{"formula": "orthorhombic Sn2PbO6", "sg": "Pbcn, #60", "xc": "HSE06", "drain-induced barrier lowering of the n-type transistor [mV/V]": 27, "mobility of electrons along the channel [cm²/(V s)]": 366, "rate at which polar phonons scatter the channel's electrons [per ps]": 25.9, "subthreshold swing of the n-type transistor [mV per decade]": 65}